We ran r2SCAN on the (10-13) surface of ScV2Re3C4 in P63/mmc and found that its surface energy σ is 2.85 J/m2.
We ran r²SCAN+U on CuCoInO₄ in P1̄, #2 and found that its volume per atom is 11.7 Å^3/atom.
When the (100) surface of Li2O in Fddd is calculated with r2SCAN (remark: perhaps lowered by a distortion), the surface energy σ is 0.13 J/m2.
We ran r2SCAN on Cs₃SiSe₃ in C2/m, #12 and found that its ρ is 4.07 g/cm3, its energy relative to the most stable decomposition products is -4 meV/atom and its cohesive energy is 3.30 eV atom⁻¹.
When MgAl₂Se₄ in Fd3̄m, #227 (reaction: release_Se) is calculated with the RPA on a reaction (on r²SCAN's orbitals), the ΔE (RPA) for Se(s) loss is 1.78 eV per Se atom.
We ran HSE06 on K3BaY3Te7 in P3m1 and found that its calculated lowest direct bandgap is 1.30 eV and its calculated Eg (with SOC) is 0.77 eV.
We ran r²SCAN+rVV10 on PdGeSb₂S₆ in P1̄, #2 and found that its ρ is 4.15 g/cm3, its energy relative to the most stable decomposition products is 31 meV/atom and its cohesive energy is 3.60 eV atom⁻¹.
We ran r2SCAN on MoGa₂Si in C2, #5 and found that its net magnetic moment μ is 0.00 μ_B/atom.